According to optPBE-vdW, a (100) film of K2PdS2 (about 9 Å thick, with Na for the outermost K) has a work function Φ of 3.6 eV.
According to LDA, a (100)-oriented film of Pd4Au5 (around 8 Å thick, {110} surface in the parent cubic setting) has a work function Φ of 5.4 eV.
At the PBEsol level, tetragonal RhPd2Cu5 (100) (space group I4/mmm) (9.5 Å thick film) shows a work function Φ of 5.0 eV.
At the r2SCAN+rVV10 level, a neutral In antisite on the Te site (site 4 of 6) in a sheet of BiIn2SbTe6 (cell size N_atoms = 20) (remark: doubtful) shows a work function Φ of 4.8 eV.
At the LDA level, L21 TaNi2Al (110) (10.5 Å thick film) shows a work function Φ of 4.7 eV.
At the r2SCAN level, hexagonal Sc2S (10-10) (space group P63/mmc) (8.9 Å thick film) shows a work function Φ of 2.8 eV.
According to HSEsol, tetragonal MgSc4Al5 (101) (space group P4/mmm) (9.3 Å thick film) has a work function Φ of 3.7 eV.
According to r2SCAN+SOC, orthorhombic In8GaBi2 (001) (space group Immm) (8.1 Å thick film) has a work function Φ of 4.1 eV.
According to r2SCAN+SOC, tetragonal TiNb2Ga4 (101) (space group I4/mmm) (12.6 Å thick film) has a work function Φ of 4.5 eV.
At the HSEsol level, orthorhombic Mg3Ag3Zn2 (100) (space group Immm) (5.0 Å thick film) shows a work function Φ of 3.8 eV.
According to r2SCAN, the (111) surface of SrTl3 (space group Pm-3m) (8.4 Å film) has a work function Φ of 3.2 eV.
According to LDA, orthorhombic ScTi3 (001) (space group Pmmn) (10.4 Å thick film) has a work function Φ of 3.4 eV.
According to HSE06, the (0001) surface of Fe3Al (space group P63/mmc) (10.3 Å film) has a work function Φ of 4.6 eV.
At the BEEF-vdW level, tetragonal LaPdNiSb2 (100) (space group P4/nmm) (6.8 Å thick film) shows a work function Φ of 4.2 eV.
At the LDA level, the (100) surface of YPt3As (space group I4mm) (8.0 Å film) shows a work function Φ of 4.0 eV.
According to LDA, a (0001) film of TiCo3 (about 8 Å thick) has a work function Φ of 5.1 eV.
At the HSEsol level, tetragonal MnNiN2 (110) (space group I-42d) (6.0 Å thick film) shows a work function Φ of 5.3 eV.
At the r2SCAN+rVV10 level, trigonal Ni2CuAl2 (11-20) (space group P3m1) (4.0 Å thick film) shows a work function Φ of 4.6 eV.
According to PBEsol, a (10-10)-oriented film of CoAuSn4 (thickness ≈ 8 Å, indexed as {211} in the underlying cubic cell, Bi substituted for the outermost Sn) (remark: doubtful: a label or description may not fit the structure that was computed) has a work function Φ of 4.3 eV.
According to LDA, the (001) surface of MnAlSi (space group P4/nmm) (17.1 Å film) has a work function Φ of 4.8 eV.
According to v2-sregTM, the (010) surface of Mo3GeSi5 (space group Imm2) (9.6 Å film) has a work function Φ of 4.8 eV.
At the r2SCAN level, a (001)-oriented film of Pb8Te (thickness ≈ 10 Å, Sn substituted for the outermost Pb) shows a work function Φ of 4.3 eV.
At the r2SCAN level, tetragonal CaTiIr2Ge (100) (space group I-4m2) (6.0 Å thick film) shows a work function Φ of 3.8 eV.
According to r2SCAN, tetragonal Ru2PtAl3 (101) (space group P4/mmm) (8.6 Å thick film) has a work function Φ of 3.9 eV.